Simulation summary

Mo in Im-3m, step running along the [-111] direction on the (211) facet, not reconstructed, height of one monolayer / r2SCAN+rVV10 on rescaled PBEsol geometries (remark: not checked against measurements; not resolved from the numerical error) / step-step repulsion coefficient A (in an energy per length of A/w² for terraces of width w): -321 meV Å
amorphous indium gallium zinc oxide with an atomic ratio of In:Ga:Zn = 4:1:1, Ga atom (bonded to 5 O; 3.62 Å from the defect) at interstitial H (charge -1; as a hydroxyl; nearest metals In at 2.6 Å, In at 2.6 Å, Zn at 2.7 Å, In at 2.8 Å and In at 2.8 Å) / HSE06 on r2SCAN geometries (remark: such values missed their lab check; a learned potential made the glass; metals trap two of the electrons, and in HSE06 such forms are almost never as stable as charge +1) / quadrupole coupling C_Q of ⁷¹Ga: -14.3 MHz
Ti on Te's site in free-standing monolayer 2H-MoTe2 / DFT-HSE06 (remark: may be a broken-symmetry spin state; such sites, shapes and spins missed their lab check) / net spin moment (charge +1): 1 μB
SrSnO3 (perovskite), (111) layer biaxially strained by -2%, P21/c space group / r2SCAN+rVV10 (remark: not checked against measurements) / computed band gap: 2.91 eV
GaZr2 in I4/mcm, crystal structure from r2SCAN / HSE06 + Boltzmann transport with a constant relaxation time (remark: the same calculation in r2SCAN missed its lab check on Hall coefficients for a constant mean free path) / ordinary weak-field Hall coefficient at 295 K (negative if electron-like) (field along a): 0.994 ×10⁻¹⁰ m³/C / ordinary weak-field Hall coefficient at 295 K (negative if electron-like) (field along c): 4.53 ×10⁻¹⁰ m³/C / ordinary weak-field Hall coefficient at 295 K (negative if electron-like) (averaged over directions): 2.17 ×10⁻¹⁰ m³/C
the aqueous cleavage of the Si-O bond of Si(CH3)2(OH)-OSi(OH)3 (a cluster model of a low-k organosilicate) by HF with H3O⁺, 3 further explicit waters, etchant at 1 mol/L, its parts already together, direct path with no adduct / ωB97M-V/C-PCM//B3LYP-D4 (remark: this method missed its lab check; a lower path may exist) / Gibbs energy barrier at 25 °C (largest rise from the reactants or any minimum reached first): 85.2 kJ/mol / log10 of the Eyring rate per bond in s⁻¹ (25 °C, 1 mol/L of preassociated etchant): -2.1
amorphous indium gallium zinc oxide with an atomic ratio of In:Ga:Zn = 3:1:1, O atom (neighbours Ga at 1.85 Å (which has 4 O), Ga at 1.88 Å (4 O), Zn at 1.93 Å (4 O); 2.44 Å from the defect) at interstitial H (charge -1; as H on metal; nearest metals In at 1.8 Å, Ga at 1.8 Å, In at 3.1 Å, Ga at 3.1 Å and In at 3.4 Å) / HSE06 ΔSCF on r2SCAN geometries (remark: not checked against measurements; a learned potential made the glass; usually not the lowest form at this charge; without the cell's charged background, about 0.2 eV higher per unit of positive charge) / core-level O 1s binding-energy shift (relative to its element's mean in the defect-free film): 0.06 eV
gas-phase reaction HCl + Si(NH2)4 → NH3 + SiCl(NH2)3, second reactant: a molecular model of an amino group; surface modeled: silicon nitride / PW6B95-D3(BJ)//ωB97X-D3(BJ) (remark: not checked against measurements) / reaction enthalpy at 298 K: -43.7 kJ/mol
OH-covered Si-terminated MnP-type RhSi(011) (cell setting b < a < c), slab cell with a surface area of 1.58 nm² / rev-vdW-DF2 (remark: the surface itself rearranges; lies above a mixture of thinner and denser layers in rev-vdW-DF2) / work function (6.3 per nm²): 4.86 eV / mean Bader charge per adsorbate (6.3 per nm²): -0.78 e / work function (7.6 per nm²): 4.99 eV / mean Bader charge per adsorbate (7.6 per nm²): -0.78 e / work function (10.1 per nm²): 4.64 eV / mean Bader charge per adsorbate (10.1 per nm²): -0.79 e
Si(001)-(2×1):H with one Sb atom in the nearest like top-layer position not directly bonded to the reaction site, which is itself not part of the H coverage, reaction Ge2H6(g) → GeH3* + GeH3* (dissociative adsorption) at the two atoms of one dimer (bare Si and bare Si), Sb with no H attached, in-plane cell area 2.36 nm2 / RPBE//r2SCAN+rVV10 (remark: not checked against measurements) / adsorption energy before reaction (negative if bound): 0.14 eV / reaction energy (from the separated reactants to the product): -1.86 eV
Ca–Ba pair (neutral atoms, isolated), lowest state identified, atoms colliding head-on, vs. initial relative kinetic energy / scalar-relativistic CCSD(T) (remark: not checked against measurements; less sure, as one determinant describes the pair poorly) / distance of closest approach (at 3 eV): 2.442 Å
N2O/Si(100)-(2×1)-H (one H bonded to each dimer atom), coverage 0.85 per nm², reacted: split into N2 (unbound) and O (on Si), 1 N-O bond opened / r2SCAN+rVV10 (remark: not checked against measurements; other products may be lower) / reactive adsorption energy from the gas (negative if exothermic): -4.52 eV